Crystal & Symmetry & Functional & Calculated bandgap energy [eV] \\
\hline
Al3B3N3SbP2 & P31m & DD-r2SCANH & 1.46 \\